First-principles data

an isolated pair of neutral Ca and Bi atoms (lowest electronic state found, classical scattering by the repulsive part of the potential, by centre-of-mass energy) was studied in scalar-relativistic LDA (remark: not checked against measurements), where its elastic momentum-transfer cross section Q$_m$ at 100 eV equals 5.12 Å², its elastic momentum-transfer cross section Q$_m$ at 300 eV equals 3.09 Å², its elastic momentum-transfer cross section Q$_m$ at 1000 eV equals 1.63 Å² and its elastic momentum-transfer cross section Q$_m$ at 3000 eV equals 0.845 Å². an isolated pair of neutral Rb and W atoms (lowest electronic state found, classical scattering by the repulsive part of the potential, by centre-of-mass energy) was studied in scalar-relativistic LDA (remark: not checked against measurements), where its elastic momentum-transfer cross section Q$_m$ at 100 eV equals 5.04 Å², its elastic momentum-transfer cross section Q$_m$ at 300 eV equals 3.23 Å², its elastic momentum-transfer cross section Q$_m$ at 1000 eV equals 1.82 Å² and its elastic momentum-transfer cross section Q$_m$ at 3000 eV equals 1.01 Å². the N–Cu pair (neutral atoms, isolated) (lowest electronic state found, classical scattering by the repulsive part of the potential, by centre-of-mass energy) was studied in scalar-relativistic CCSD(T) (remark: not checked against measurements), where its elastic momentum-transfer cross section Q$_m$ at 100 eV equals 2.02 Å², its elastic momentum-transfer cross section Q$_m$ at 300 eV equals 1.14 Å², its elastic momentum-transfer cross section Q$_m$ at 1000 eV equals 0.567 Å² and its elastic momentum-transfer cross section Q$_m$ at 3000 eV equals 0.243 Å². Within scalar-relativistic CCSD(T), the V–Xe pair (neutral atoms, isolated) (lowest electronic state found, classical scattering by the repulsive part of the potential, by centre-of-mass energy) (remark: not checked against measurements) is found to have an elastic momentum-transfer cross section Q$_m$ at 100 eV of 4.86 Å², an elastic momentum-transfer cross section Q$_m$ at 300 eV of 2.95 Å², an elastic momentum-transfer cross section Q$_m$ at 1000 eV of 1.51 Å² and an elastic momentum-transfer cross section Q$_m$ at 3000 eV of 0.775 Å². Within scalar-relativistic CCSD(T), an isolated pair of neutral Mn and Fe atoms (lowest electronic state found, classical scattering by the repulsive part of the potential, by centre-of-mass energy) (remark: not checked against measurements; less sure, as one determinant describes the pair poorly) is found to have an elastic momentum-transfer cross section Q$_m$ at 100 eV of 2.86 Å², an elastic momentum-transfer cross section Q$_m$ at 300 eV of 1.82 Å², an elastic momentum-transfer cross section Q$_m$ at 1000 eV of 1.00 Å² and an elastic momentum-transfer cross section Q$_m$ at 3000 eV of 0.531 Å². the He–Cd pair (neutral atoms, isolated) (lowest electronic state found, classical scattering by the repulsive part of the potential, by centre-of-mass energy) was studied in scalar-relativistic r²SCAN (remark: not checked against measurements), where its elastic momentum-transfer cross section Q$_m$ at 100 eV equals 1.68 Å², its elastic momentum-transfer cross section Q$_m$ at 300 eV equals 0.831 Å², its elastic momentum-transfer cross section Q$_m$ at 1000 eV equals 0.347 Å² and its elastic momentum-transfer cross section Q$_m$ at 3000 eV equals 0.127 Å². the Zr–Te pair (neutral atoms, isolated) (lowest electronic state found, classical scattering by the repulsive part of the potential, by centre-of-mass energy) was studied in scalar-relativistic PBE0 (remark: not checked against measurements), where its elastic momentum-transfer cross section Q$_m$ at 100 eV equals 5.62 Å², its elastic momentum-transfer cross section Q$_m$ at 300 eV equals 3.47 Å², its elastic momentum-transfer cross section Q$_m$ at 1000 eV equals 1.89 Å² and its elastic momentum-transfer cross section Q$_m$ at 3000 eV equals 1.01 Å². an isolated pair of neutral Na and Se atoms (lowest electronic state found, classical scattering by the repulsive part of the potential, by centre-of-mass energy) was studied in scalar-relativistic PBE0 (remark: not checked against measurements), where its elastic momentum-transfer cross section Q$_m$ at 100 eV equals 2.96 Å², its elastic momentum-transfer cross section Q$_m$ at 300 eV equals 1.74 Å², its elastic momentum-transfer cross section Q$_m$ at 1000 eV equals 0.858 Å² and its elastic momentum-transfer cross section Q$_m$ at 3000 eV equals 0.389 Å². the Ag–Pb pair (neutral atoms, isolated) (lowest electronic state found, classical scattering by the repulsive part of the potential, by centre-of-mass energy) was studied in scalar-relativistic ωB97M-V (remark: not checked against measurements), where its elastic momentum-transfer cross section Q$_m$ at 100 eV equals 5.83 Å², its elastic momentum-transfer cross section Q$_m$ at 300 eV equals 3.84 Å², its elastic momentum-transfer cross section Q$_m$ at 1000 eV equals 2.21 Å² and its elastic momentum-transfer cross section Q$_m$ at 3000 eV equals 1.24 Å². the B–Ne pair (neutral atoms, isolated) (lowest electronic state found, classical scattering by the repulsive part of the potential, by centre-of-mass energy) was studied in scalar-relativistic PBE0 (remark: not checked against measurements), where its elastic momentum-transfer cross section Q$_m$ at 100 eV equals 1.28 Å², its elastic momentum-transfer cross section Q$_m$ at 300 eV equals 0.671 Å², its elastic momentum-transfer cross section Q$_m$ at 1000 eV equals 0.246 Å² and its elastic momentum-transfer cross section Q$_m$ at 3000 eV equals 0.0793 Å². Within scalar-relativistic ωB97M-V, the Li–Zn pair (neutral atoms, isolated) (lowest electronic state found, classical scattering by the repulsive part of the potential, by centre-of-mass energy) (remark: not checked against measurements) is found to have an elastic momentum-transfer cross section Q$_m$ at 100 eV of 1.58 Å², an elastic momentum-transfer cross section Q$_m$ at 300 eV of 0.793 Å², an elastic momentum-transfer cross section Q$_m$ at 1000 eV of 0.315 Å² and an elastic momentum-transfer cross section Q$_m$ at 3000 eV of 0.122 Å². the C–Cr pair (neutral atoms, isolated) (lowest electronic state found, classical scattering by the repulsive part of the potential, by centre-of-mass energy) was studied in scalar-relativistic MP2 (remark: not checked against measurements), where its elastic momentum-transfer cross section Q$_m$ at 100 eV equals 1.83 Å², its elastic momentum-transfer cross section Q$_m$ at 300 eV equals 1.07 Å², its elastic momentum-transfer cross section Q$_m$ at 1000 eV equals 0.482 Å² and its elastic momentum-transfer cross section Q$_m$ at 3000 eV equals 0.194 Å². Within scalar-relativistic Hartree-Fock, the Se–Sr pair (neutral atoms, isolated) (lowest electronic state found, classical scattering by the repulsive part of the potential, by centre-of-mass energy) (remark: not checked against measurements) is found to have an elastic momentum-transfer cross section Q$_m$ at 100 eV of 4.86 Å², an elastic momentum-transfer cross section Q$_m$ at 300 eV of 2.88 Å², an elastic momentum-transfer cross section Q$_m$ at 1000 eV of 1.49 Å² and an elastic momentum-transfer cross section Q$_m$ at 3000 eV of 0.786 Å². Within scalar-relativistic r²SCAN, the K–W pair (neutral atoms, isolated) (lowest electronic state found, classical scattering by the repulsive part of the potential, by centre-of-mass energy) (remark: not checked against measurements) is found to have an elastic momentum-transfer cross section Q$_m$ at 100 eV of 4.29 Å², an elastic momentum-transfer cross section Q$_m$ at 300 eV of 2.64 Å², an elastic momentum-transfer cross section Q$_m$ at 1000 eV of 1.43 Å² and an elastic momentum-transfer cross section Q$_m$ at 3000 eV of 0.744 Å². Within scalar-relativistic LDA, the Br–In pair (neutral atoms, isolated) (lowest electronic state found, classical scattering by the repulsive part of the potential, by centre-of-mass energy) (remark: not checked against measurements) is found to have an elastic momentum-transfer cross section Q$_m$ at 100 eV of 4.77 Å², an elastic momentum-transfer cross section Q$_m$ at 300 eV of 3.05 Å², an elastic momentum-transfer cross section Q$_m$ at 1000 eV of 1.72 Å² and an elastic momentum-transfer cross section Q$_m$ at 3000 eV of 0.898 Å². Within scalar-relativistic ωB97M-V, an isolated pair of neutral He and Ne atoms (lowest electronic state found, classical scattering by the repulsive part of the potential, by centre-of-mass energy) (remark: the same calculation in r2SCAN missed its lab check on noble gases' repulsion below 80 eV) is found to have an elastic momentum-transfer cross section Q$_m$ at 100 eV of 0.800 Å², an elastic momentum-transfer cross section Q$_m$ at 300 eV of 0.311 Å², an elastic momentum-transfer cross section Q$_m$ at 1000 eV of 0.101 Å² and an elastic momentum-transfer cross section Q$_m$ at 3000 eV of 0.0279 Å². an isolated pair of neutral Be and Cu atoms (lowest electronic state found, classical scattering by the repulsive part of the potential, by centre-of-mass energy) was studied in scalar-relativistic CCSD(T) (remark: not checked against measurements), where its elastic momentum-transfer cross section Q$_m$ at 100 eV equals 1.69 Å², its elastic momentum-transfer cross section Q$_m$ at 300 eV equals 0.917 Å², its elastic momentum-transfer cross section Q$_m$ at 1000 eV equals 0.384 Å² and its elastic momentum-transfer cross section Q$_m$ at 3000 eV equals 0.153 Å². the Li–Hg pair (neutral atoms, isolated) (lowest electronic state found, classical scattering by the repulsive part of the potential, by centre-of-mass energy) was studied in scalar-relativistic r²SCAN (remark: not checked against measurements), where its elastic momentum-transfer cross section Q$_m$ at 100 eV equals 2.35 Å², its elastic momentum-transfer cross section Q$_m$ at 300 eV equals 1.24 Å², its elastic momentum-transfer cross section Q$_m$ at 1000 eV equals 0.553 Å² and its elastic momentum-transfer cross section Q$_m$ at 3000 eV equals 0.234 Å². Within scalar-relativistic MP2, an isolated pair of neutral Cl and Te atoms (lowest electronic state found, classical scattering by the repulsive part of the potential, by centre-of-mass energy) (remark: not checked against measurements) is found to have an elastic momentum-transfer cross section Q$_m$ at 100 eV of 4.59 Å², an elastic momentum-transfer cross section Q$_m$ at 300 eV of 2.73 Å² and an elastic momentum-transfer cross section Q$_m$ at 1000 eV of 1.39 Å². Within scalar-relativistic CCSD(T), the Kr–Re pair (neutral atoms, isolated) (lowest electronic state found, classical scattering by the repulsive part of the potential, by centre-of-mass energy) (remark: not checked against measurements) is found to have an elastic momentum-transfer cross section Q$_m$ at 100 eV of 5.08 Å², an elastic momentum-transfer cross section Q$_m$ at 300 eV of 3.24 Å² and an elastic momentum-transfer cross section Q$_m$ at 1000 eV of 1.82 Å². Within scalar-relativistic ωB97M-V, the Rb–Hg pair (neutral atoms, isolated) (lowest electronic state found, classical scattering by the repulsive part of the potential, by centre-of-mass energy) (remark: not checked against measurements) is found to have an elastic momentum-transfer cross section Q$_m$ at 100 eV of 5.41 Å², an elastic momentum-transfer cross section Q$_m$ at 300 eV of 3.44 Å², an elastic momentum-transfer cross section Q$_m$ at 1000 eV of 1.97 Å² and an elastic momentum-transfer cross section Q$_m$ at 3000 eV of 1.08 Å². Within scalar-relativistic LDA, the Rb–Sb pair (neutral atoms, isolated) (lowest electronic state found, classical scattering by the repulsive part of the potential, by centre-of-mass energy) (remark: not checked against measurements) is found to have an elastic momentum-transfer cross section Q$_m$ at 100 eV of 5.40 Å², an elastic momentum-transfer cross section Q$_m$ at 300 eV of 3.31 Å², an elastic momentum-transfer cross section Q$_m$ at 1000 eV of 1.83 Å² and an elastic momentum-transfer cross section Q$_m$ at 3000 eV of 0.958 Å². Within scalar-relativistic r²SCAN, the Sc–Kr pair (neutral atoms, isolated) (lowest electronic state found, classical scattering by the repulsive part of the potential, by centre-of-mass energy) (remark: not checked against measurements) is found to have an elastic momentum-transfer cross section Q$_m$ at 100 eV of 4.33 Å², an elastic momentum-transfer cross section Q$_m$ at 300 eV of 2.52 Å², an elastic momentum-transfer cross section Q$_m$ at 1000 eV of 1.23 Å² and an elastic momentum-transfer cross section Q$_m$ at 3000 eV of 0.597 Å². the Sr–Ag pair (neutral atoms, isolated) (lowest electronic state found, classical scattering by the repulsive part of the potential, by centre-of-mass energy) was studied in scalar-relativistic r²SCAN (remark: not checked against measurements), where its elastic momentum-transfer cross section Q$_m$ at 100 eV equals 4.82 Å², its elastic momentum-transfer cross section Q$_m$ at 300 eV equals 3.09 Å², its elastic momentum-transfer cross section Q$_m$ at 1000 eV equals 1.77 Å² and its elastic momentum-transfer cross section Q$_m$ at 3000 eV equals 0.927 Å². Within scalar-relativistic r²SCAN, the Cu–Rb pair (neutral atoms, isolated) (lowest electronic state found, classical scattering by the repulsive part of the potential, by centre-of-mass energy) (remark: not checked against measurements) is found to have an elastic momentum-transfer cross section Q$_m$ at 100 eV of 3.82 Å², an elastic momentum-transfer cross section Q$_m$ at 300 eV of 2.39 Å², an elastic momentum-transfer cross section Q$_m$ at 1000 eV of 1.36 Å² and an elastic momentum-transfer cross section Q$_m$ at 3000 eV of 0.705 Å². Within scalar-relativistic ωB97M-V, an isolated pair of neutral Kr and Ag atoms (lowest electronic state found, classical scattering by the repulsive part of the potential, by centre-of-mass energy) (remark: not checked against measurements) is found to have an elastic momentum-transfer cross section Q$_m$ at 100 eV of 4.76 Å², an elastic momentum-transfer cross section Q$_m$ at 300 eV of 3.04 Å², an elastic momentum-transfer cross section Q$_m$ at 1000 eV of 1.72 Å² and an elastic momentum-transfer cross section Q$_m$ at 3000 eV of 0.894 Å². the Ti–Au pair (neutral atoms, isolated) (lowest electronic state found, classical scattering by the repulsive part of the potential, by centre-of-mass energy) was studied in scalar-relativistic r²SCAN (remark: not checked against measurements), where its elastic momentum-transfer cross section Q$_m$ at 100 eV equals 4.33 Å², its elastic momentum-transfer cross section Q$_m$ at 300 eV equals 2.77 Å², its elastic momentum-transfer cross section Q$_m$ at 1000 eV equals 1.57 Å² and its elastic momentum-transfer cross section Q$_m$ at 3000 eV equals 0.843 Å². the Mg–Fe pair (neutral atoms, isolated) (lowest electronic state found, classical scattering by the repulsive part of the potential, by centre-of-mass energy) was studied in scalar-relativistic CCSD(T) (remark: not checked against measurements; less sure, as one determinant describes the pair poorly), where its elastic momentum-transfer cross section Q$_m$ at 100 eV equals 2.86 Å², its elastic momentum-transfer cross section Q$_m$ at 300 eV equals 1.63 Å², its elastic momentum-transfer cross section Q$_m$ at 1000 eV equals 0.751 Å² and its elastic momentum-transfer cross section Q$_m$ at 3000 eV equals 0.345 Å². Within scalar-relativistic MP2, the Ar–Cs pair (neutral atoms, isolated) (lowest electronic state found, classical scattering by the repulsive part of the potential, by centre-of-mass energy) (remark: not checked against measurements) is found to have an elastic momentum-transfer cross section Q$_m$ at 100 eV of 5.31 Å², an elastic momentum-transfer cross section Q$_m$ at 300 eV of 3.03 Å², an elastic momentum-transfer cross section Q$_m$ at 1000 eV of 1.46 Å² and an elastic momentum-transfer cross section Q$_m$ at 3000 eV of 0.703 Å². Within scalar-relativistic Hartree-Fock, a free pair of neutral neon atoms (lowest electronic state found, classical scattering by the repulsive part of the potential, by centre-of-mass energy) (remark: the same calculation in r2SCAN missed its lab check on noble gases' repulsion below 80 eV) is found to have an elastic momentum-transfer cross section Q$_m$ at 100 eV of 2.05 Å², an elastic momentum-transfer cross section Q$_m$ at 300 eV of 0.954 Å², an elastic momentum-transfer cross section Q$_m$ at 1000 eV of 0.412 Å² and an elastic momentum-transfer cross section Q$_m$ at 3000 eV of 0.158 Å². the N–Sc pair (neutral atoms, isolated) (lowest electronic state found, classical scattering by the repulsive part of the potential, by centre-of-mass energy) was studied in scalar-relativistic ωB97M-V (remark: not checked against measurements; the basis may hold a barely bound electron too tightly), where its elastic momentum-transfer cross section Q$_m$ at 300 eV equals 1.17 Å², its elastic momentum-transfer cross section Q$_m$ at 1000 eV equals 0.521 Å² and its elastic momentum-transfer cross section Q$_m$ at 3000 eV equals 0.207 Å². the Mg–Br pair (neutral atoms, isolated) (lowest electronic state found, classical scattering by the repulsive part of the potential, by centre-of-mass energy) was studied in scalar-relativistic CCSD(T) (remark: not checked against measurements; the basis may hold a barely bound electron too tightly), where its elastic momentum-transfer cross section Q$_m$ at 300 eV equals 1.88 Å², its elastic momentum-transfer cross section Q$_m$ at 1000 eV equals 0.932 Å² and its elastic momentum-transfer cross section Q$_m$ at 3000 eV equals 0.423 Å².